First-principles data

1. CNH(a) → CN(a) + H(a) on the Al-terminated (001) face of θ-CuAl<sub>2</sub>: rev-vdW-DF2 (remark: the surface itself rearranges) N-H separation at the saddle point for the dissociating bond 1.52 Å, rigid-slab imaginary frequency at the first-order saddle point, given as a positive number 1101 1/cm, q<sub>Bader</sub>(ads) at the TS -2.06 e, zero-point energy correction to the forward activation energy -0.19 eV
2. CNH(ads) → CN(ads) + H(ads) on the Ru(10-11) surface: rev-vdW-DF2 N-H separation at the saddle point for the dissociating bond 1.48 Å, rigid-slab imaginary frequency at the first-order saddle point, given as a positive number 1136 1/cm, q<sub>Bader</sub>(ads) at the TS -0.78 e, zero-point energy correction to the forward activation energy -0.16 eV
3. decomposition of chemisorbed or physisorbed Ti(NH<sub>2</sub>)F<sub>3</sub> to surface-bound Ti(NH)F<sub>3</sub> and H on N/Ti-terminated TiN(100): rev-vdW-DF2 N-H separation at the saddle point for the dissociating bond 1.42 Å, rigid-slab imaginary frequency at the first-order saddle point, given as a positive number 1431 1/cm, q<sub>Bader</sub>(ads) at the TS -0.78 e, zero-point energy correction to the forward activation energy -0.16 eV
4. reaction between adsorbed NH<sub>3</sub> and one chlorine adatom giving surface-bound NH<sub>2</sub> and HCl on the Si-terminated (011) face of MnP-structured RhSi (axes chosen so that b < a < c): rev-vdW-DF2 N-H separation at the saddle point for the dissociating bond 2.62 Å, H-Cl bond length in the transition state (forming bond) 1.31 Å, rigid-slab imaginary frequency at the first-order saddle point, given as a positive number 234 1/cm, q<sub>Bader</sub>(ads) at the TS -0.76 e, zero-point energy correction to the forward activation energy -0.19 eV